Q: What does transition-state theory on r²SCAN+rVV10 give for an isolated Hf atom on a single MoTe2 layer (remark: this method missed its lab check on barriers; the adatom is metastable, as it's lower once it enters or rearranges the surface)?
A: The hopping rate per path in the easiest direction at 25 °C is 260 s⁻¹, the hopping rate per path in the easiest direction at 100 °C is 28000 s⁻¹, the hopping rate per path in the easiest direction at 250 °C is 5.6e+06 s⁻¹ and the hopping rate per path in the easiest direction at 400 °C is 1.1e+08 s⁻¹.

Q: What does transition-state theory on PBEsol give for a single Ni adatom on V(110) (remark: the same calculation in r2SCAN+rVV10 missed its lab check on barriers)?
A: The hopping rate per path in the easiest direction at 25 °C is 5.2e+06 s⁻¹, the hopping rate per path in the easiest direction at 100 °C is 6.9e+07 s⁻¹, the hopping rate per path in the easiest direction at 250 °C is 1.3e+09 s⁻¹ and the hopping rate per path in the easiest direction at 400 °C is 6.9e+09 s⁻¹.

Task: estimate the transition-state theory on PBEsol with r²SCAN+rVV10's prefactor result for a single W adatom on one layer of pseudomorphic Rh on Ir(111) (remark: not checked against measurements; the added element's arrangement is assumed).
Answer: hopping rate per path in the easiest direction at 25 °C 1400 s⁻¹, hopping rate per path in the easiest direction at 100 °C 100000 s⁻¹, hopping rate per path in the easiest direction at 250 °C 1.4e+07 s⁻¹ and hopping rate per path in the easiest direction at 400 °C 2.1e+08 s⁻¹

Q: What does transition-state theory on r²SCAN+rVV10 with PBEsol's prefactor give for a single Cu adatom on two layers of pseudomorphic Ti on Ta(110) (remark: not checked against measurements; the added element's arrangement is assumed)?
A: The hopping rate per path in the easiest direction at 25 °C is 1.2e+10 s⁻¹ and the hopping rate per path in the easiest direction at 100 °C is 3.2e+10 s⁻¹.

Q: What does transition-state theory on r²SCAN+rVV10 with PBEsol's prefactor give for an In adatom on Ru(10-10) (remark: this method missed its lab check on barriers; the program warned about an electronic state; the slab's magnetism may be an artefact)?
A: The hopping rate per path in the easiest direction at 25 °C is 8.6e+08 s⁻¹, the hopping rate per path in the easiest direction at 100 °C is 4.2e+09 s⁻¹, the hopping rate per path in the easiest direction at 250 °C is 2.6e+10 s⁻¹ and the hopping rate per path in the easiest direction at 400 °C is 7.2e+10 s⁻¹.

Q: What does transition-state theory on r²SCAN+rVV10 give for Au/GaAs(110) (single adatom, bare surface) (remark: this method missed its lab check on barriers; only a scale, as the barrier is under 3 kT)?
A: The hopping rate per path in the easiest direction at 400 °C is 1.1e+11 s⁻¹.

Task: estimate the transition-state theory on r²SCAN+rVV10 result for an adsorbed Co monomer on Cl-modified Rh(111) (¼ ML Cl) (remark: not checked against measurements; the search for paths was incomplete; the slab's magnetism may be an artefact; the added element's arrangement is assumed; the prefactor is assumed, and may be tenfold off).
Answer: hopping rate per path in the easiest direction at 25 °C 1e+07 s⁻¹, hopping rate per path in the easiest direction at 100 °C 1.9e+08 s⁻¹, hopping rate per path in the easiest direction at 250 °C 5.5e+09 s⁻¹ and hopping rate per path in the easiest direction at 400 °C 3.9e+10 s⁻¹

Q: What does transition-state theory on r²SCAN+rVV10 give for a single Ru atom adsorbed on Au(111) at a biaxial strain of −3% (remark: not checked against measurements; only a scale, as the barrier is under 3 kT)?
A: The hopping rate per path in the easiest direction at 250 °C is 2.8e+11 s⁻¹ and the hopping rate per path in the easiest direction at 400 °C is 4.6e+11 s⁻¹.

Task: estimate the transition-state theory on RPBE with PBEsol's prefactor result for an In adatom on Zr(0001) (remark: the same calculation in r2SCAN+rVV10 missed its lab check on barriers; the program warned about an electronic state; the slab's magnetism may be an artefact; only a scale, as the barrier is under 3 kT).
Answer: hopping rate per path in the easiest direction at 100 °C 1.1e+11 s⁻¹, hopping rate per path in the easiest direction at 250 °C 2.5e+11 s⁻¹ and hopping rate per path in the easiest direction at 400 °C 3.8e+11 s⁻¹

Task: estimate the transition-state theory on r²SCAN+rVV10 result for a Zn adatom on Cu(110) (remark: this method missed its lab check on barriers).
Answer: hopping rate per path in the easiest direction at 25 °C 1.1e+08 s⁻¹, hopping rate per path in the easiest direction at 100 °C 7.9e+08 s⁻¹, hopping rate per path in the easiest direction at 250 °C 7.7e+09 s⁻¹ and hopping rate per path in the easiest direction at 400 °C 2.7e+10 s⁻¹

Task: estimate the transition-state theory on r²SCAN+rVV10 with RPBE's prefactor result for an Y adatom on Ni(100) (remark: this method missed its lab check on barriers).
Answer: hopping rate per path in the easiest direction at 25 °C 1.9e+08 s⁻¹, hopping rate per path in the easiest direction at 100 °C 1.2e+09 s⁻¹, hopping rate per path in the easiest direction at 250 °C 9e+09 s⁻¹ and hopping rate per path in the easiest direction at 400 °C 2.8e+10 s⁻¹

Q: What does transition-state theory on RPBE with r²SCAN+rVV10's prefactor give for a single Co adatom on the Mo(110) surface alloy with 25 at.% Pd in the outermost layer (remark: not checked against measurements; functionals disagree on its spin; the added element's arrangement is assumed)?
A: The hopping rate per path in the easiest direction at 25 °C is 0.056 s⁻¹, the hopping rate per path in the easiest direction at 100 °C is 32 s⁻¹, the hopping rate per path in the easiest direction at 250 °C is 45000 s⁻¹ and the hopping rate per path in the easiest direction at 400 °C is 2.5e+06 s⁻¹.

Task: estimate the transition-state theory on r²SCAN+rVV10 result for a single Ti atom adsorbed on Pt(111) at a biaxial strain of −3% (remark: not checked against measurements; the program warned about an electronic state; only a scale, as the barrier is under 3 kT).
Answer: hopping rate per path in the easiest direction at 400 °C 2.6e+11 s⁻¹

Task: estimate the transition-state theory on r²SCAN+rVV10 result for an Au adatom on Nb(110) (remark: this method missed its lab check on barriers).
Answer: hopping rate per path in the easiest direction at 25 °C 800000 s⁻¹, hopping rate per path in the easiest direction at 100 °C 1.3e+07 s⁻¹, hopping rate per path in the easiest direction at 250 °C 3e+08 s⁻¹ and hopping rate per path in the easiest direction at 400 °C 1.7e+09 s⁻¹

Task: estimate the transition-state theory on r²SCAN+rVV10 result for a single Cl adatom on Al(110) (remark: this method missed its lab check on barriers).
Answer: hopping rate per path in the easiest direction at 25 °C 7e+09 s⁻¹, hopping rate per path in the easiest direction at 100 °C 2.1e+10 s⁻¹ and hopping rate per path in the easiest direction at 250 °C 7.2e+10 s⁻¹

Task: estimate the transition-state theory on RPBE with r²SCAN+rVV10's prefactor result for a Mg adatom on Re(0001) (remark: the same calculation in r2SCAN+rVV10 missed its lab check on barriers; only a scale, as the barrier is under 3 kT).
Answer: hopping rate per path in the easiest direction at 100 °C 1.4e+11 s⁻¹, hopping rate per path in the easiest direction at 250 °C 3.4e+11 s⁻¹ and hopping rate per path in the easiest direction at 400 °C 5.5e+11 s⁻¹

Task: estimate the transition-state theory on PBEsol with r²SCAN+rVV10's prefactor result for a Sb adatom on Mg(0001) (remark: the same calculation in r2SCAN+rVV10 missed its lab check on barriers; only a scale, as the barrier is under 3 kT).
Answer: hopping rate per path in the easiest direction at 250 °C 1.4e+11 s⁻¹ and hopping rate per path in the easiest direction at 400 °C 2.5e+11 s⁻¹

Q: What does transition-state theory on rev-vdW-DF2 with r²SCAN+rVV10's prefactor give for Bi/NiAl(110) (single adatom, bare surface) (remark: the same calculation in r2SCAN+rVV10 missed its lab check on barriers)?
A: The hopping rate per path in the easiest direction at 25 °C is 130000 s⁻¹, the hopping rate per path in the easiest direction at 100 °C is 3.7e+06 s⁻¹, the hopping rate per path in the easiest direction at 250 °C is 1.6e+08 s⁻¹ and the hopping rate per path in the easiest direction at 400 °C is 1.3e+09 s⁻¹.

Q: What does transition-state theory on RPBE give for a single Pt adatom on 3% biaxially tensile-strained Co(0001) (remark: not checked against measurements)?
A: The hopping rate per path in the easiest direction at 25 °C is 3.2e+09 s⁻¹, the hopping rate per path in the easiest direction at 100 °C is 1.1e+10 s⁻¹ and the hopping rate per path in the easiest direction at 250 °C is 4.7e+10 s⁻¹.

Q: What does transition-state theory on PBEsol with r²SCAN+rVV10's prefactor give for a N adatom on Os(0001) (remark: the same calculation in r2SCAN+rVV10 missed its lab check on barriers)?
A: The hopping rate per path in the easiest direction at 25 °C is 7.7e-05 s⁻¹, the hopping rate per path in the easiest direction at 100 °C is 0.22 s⁻¹, the hopping rate per path in the easiest direction at 250 °C is 1900 s⁻¹ and the hopping rate per path in the easiest direction at 400 °C is 300000 s⁻¹.

Q: What does transition-state theory on PBEsol with r²SCAN+rVV10's prefactor give for a single S adatom on Ag(100) (remark: the same calculation in r2SCAN+rVV10 missed its lab check on barriers)?
A: The hopping rate per path in the easiest direction at 25 °C is 0.016 s⁻¹, the hopping rate per path in the easiest direction at 100 °C is 12 s⁻¹, the hopping rate per path in the easiest direction at 250 °C is 24000 s⁻¹ and the hopping rate per path in the easiest direction at 400 °C is 1.6e+06 s⁻¹.

Task: estimate the transition-state theory on PBEsol with r²SCAN+rVV10's prefactor result for a single Mg adatom on monolayer MoSe2 (remark: the same calculation in r2SCAN+rVV10 missed its lab check on barriers).
Answer: hopping rate per path in the easiest direction at 25 °C 1.2e+11 s⁻¹

Task: estimate the transition-state theory on RPBE with rev-vdW-DF2's prefactor result for a single O atom adsorbed on the pristine β-Mo2N(001) surface (remark: the same calculation in r2SCAN+rVV10 missed its lab check on barriers).
Answer: hopping rate per path in the easiest direction at 25 °C 1.7e+07 s⁻¹, hopping rate per path in the easiest direction at 100 °C 2.3e+08 s⁻¹, hopping rate per path in the easiest direction at 250 °C 4.4e+09 s⁻¹ and hopping rate per path in the easiest direction at 400 °C 2.3e+10 s⁻¹